DFT results

According to r²SCAN, an O atom (bonded to 2 In and 1 Ga; 3.37 Å from the defect) at interstitial H (charge +1; as a hydroxyl; nearest metals Zn at 2.4 Å, Ga at 2.6 Å, Ga at 2.6 Å, In at 3.1 Å and Zn at 3.2 Å) in amorphous InGaZnO4 of low density (5.53 g/cm³) (remark: not checked against measurements; a learned potential made the glass; without the cell's charged background, about 0.2 eV higher per unit of positive charge; with the core hole its sign may differ) has an O 1s binding energy shift without final-state effects, relative to the O average in the defect-free film of -0.29 eV and an O 1s binding energy shift without final-state effects, relative to the same atom in the absence of the defect of 0.09 eV.